DFT results

monoclinic RbLi11TaSb3S16 (No. 4) | r2SCAN+rVV10 | bulk modulus B: 28 GPa
tetragonal Ac2Pd5Au (No. 123) | r²SCAN | formation energy from the elements: -0.7 eV per atom
orthorhombic KNaCu2TeS (No. 59), Ni atom occupying a Cu lattice site | the study of a defect (r2SCAN, against HSE06's band edges) | defect formation energy (DFE) with E_F at the center of the band gap, under defect-favoring growth conditions: 0.84 eV
trigonal Ac3Ge2C12 (No. 164) | r2SCAN+D4 | mass per unit volume: 6.16 g/cm^3 | decomposition energy (negative if stable): 35 meV/atom | DOS(E_F): 0.28 per eV per atom
tetragonal KPd8Se4Br8 (No. 115) | r²SCAN | formation energy from the elements: -0.5 eV per atom
monoclinic TaIO5 (No. 6) | r²SCAN | magnetic moment: 0.0 μB per atom
monoclinic Cs2AuH2(010) slab (No. 11) | r2SCAN+rVV10 | surface energy γ: 0.2 J/m^2
tetragonal Ni12Cu4Zn6PbBi2 (No. 123) | r²SCAN | bulk modulus B: 90 GPa